Calculated properties

compound & symmetry & theory & remark & result \\
\hline
Ca2CdCl6 & C2/m & r2SCAN+rVV10 & - & nearest neighbours (Cd–Cl) 2.63 Å; nearest neighbours (Ca–Cl) 2.72 Å \\
tetragonal MgRh₂Al₂ & P4/mbm & r²SCAN & - & elastic constant (C11) 207 GPa; elastic constant (C12) 168 GPa; elastic constant (C13) 70.4 GPa; elastic constant (C33) 358 GPa; elastic constant (C44) 78.2 GPa; elastic constant (C66) 55.8 GPa \\
TbVO2(SeO3)2 & P21/m & HSE & 4f levels left out & calculated least direct gap 2.75 eV \\
monoclinic RbFe₂I₈ & C2/m & r2SCAN+U+rVV10 & - & nearest neighbours (Fe–I) 2.54 Å; nearest neighbours (Rb–I) 3.62 Å \\